{"compound": "TiNbSiC", "space_group": "P6₃mc", "method": "PET-MAD-S 1.6 (machine-learned potential)", "formation energy [eV per atom]": -0.77}
{"compound": "Ni₂SnO₄", "space_group": "Fd3̄m", "method": "PBEsol", "remark": "not the ground state", "formation energy [eV per atom]": -1.02}
{"compound": "Cu2Co2PtNi", "space_group": "P4/mmm", "method": "LDA", "remark": "doubtful: it includes the strain energy of another functional's geometry", "formation energy [eV per atom]": 0.12}
{"compound": "GaNbO₄", "space_group": "P2/c", "method": "r2SCAN", "formation energy [eV per atom]": -2.61}
{"compound": "Ga₂Al₂Te₅Se", "space_group": "P1", "method": "PET-MAD-S 1.6+D3(BJ) (machine-learned potential)", "formation energy [eV per atom]": -0.53}
{"compound": "Sr₃CaAu₄Sb₄", "space_group": "Fmm2", "method": "PBEsol", "formation energy [eV per atom]": -0.83}
{"compound": "MgHg₄Se₅", "space_group": "I4̄m2", "method": "r2SCAN", "formation energy [eV per atom]": -0.49}
{"compound": "CoCuSn₄", "space_group": "P4/mmm", "method": "r2SCAN", "formation energy [eV per atom]": 0.07}
{"compound": "CoNiAgIr", "space_group": "Pmm2", "method": "r²SCAN+rVV10", "formation energy [eV per atom]": 0.33}
{"compound": "MnAu₅", "space_group": "Cmmm", "method": "PET-OMat-S (machine-learned potential)", "formation energy [eV per atom]": -0.07}
{"compound": "Be₂Si₂Bi₃Sb", "space_group": "C2", "method": "PBEsol", "formation energy [eV per atom]": 0.27}
{"compound": "MgZnAl", "space_group": "Cmcm", "method": "PET-OMAD-S (machine-learned potential)", "formation energy [eV per atom]": -0.03}
{"compound": "CaCoCu₂", "space_group": "R3m", "method": "SOGGA", "formation energy [eV per atom]": 0.18}
{"compound": "BaCaF2", "space_group": "R-3m", "method": "SCAN", "formation energy [eV per atom]": -3.14}
{"compound": "Cu₃Si", "space_group": "P4/mmm", "lab value": "Cu3Si (phase not stated): formation enthalpy -13.6 kJ/mol", "method": "LDA", "formation energy [eV per atom]": 0.04}
{"compound": "CaCdZn5Se7", "space_group": "R3m", "method": "PET-OMat-S (machine-learned potential)", "formation energy [eV per atom]": -0.81}
{"compound": "RbScZnBr3Cl3", "space_group": "P1", "method": "SevenNet-l3i5+D3(BJ) (machine-learned potential)", "formation energy [eV per atom]": -1.78}
{"compound": "CdMg4Se4Te", "space_group": "Imm2", "method": "PET-OMat-S (machine-learned potential)", "formation energy [eV per atom]": -1.06}
{"compound": "Pb3HgSTe3", "space_group": "R3m", "method": "LDA", "formation energy [eV per atom]": -0.33}
{"compound": "ScAgCuAl", "space_group": "F-43m", "method": "LDA", "formation energy [eV per atom]": -0.39}
{"compound": "BaIr2Ni", "space_group": "R-3m", "method": "PBEsol", "formation energy [eV per atom]": -0.06}
{"compound": "half-Heusler HfIrSb", "space_group": "F-43m", "method": "PBEsol", "formation energy [eV per atom]": -0.93}
{"compound": "TiZrGe₂Si₂", "space_group": "F222", "method": "HSE06", "formation energy [eV per atom]": -0.50}
{"compound": "CsGaTe₂", "space_group": "P4₂/m", "method": "r2SCAN", "formation energy [eV per atom]": -0.84}